clean NiSi(010) (Pnma setting, b the shortest axis), surface Ni atom (bonded to 4 Si, and to Mo of the adsorbate; 0.1 Å below the adsorbate-free surface's top heavy atom) beside reacted MoF6 (split into F4Mo (on Ni and Si) and 2 × F (on Si)), adsorbed at a surface density of 0.89 × 10¹⁴ per cm² / r2SCAN ΔSCF on r2SCAN+rVV10 geometries (remark: its lab check passed, but had no case like this; the thin slab distorts; the surface is metastable, as it has a lower form; its calibration, in a metal, may not carry over; other products may be lower) / core-level Ni 2p3/2 binding energy (from the Fermi level, calibrated to one measured line): 852.89 eV